Calculated properties

Calculations on Li4TiVO6 (C2/c) with PBE+U yield a ΔHf of -2.74 eV/atom.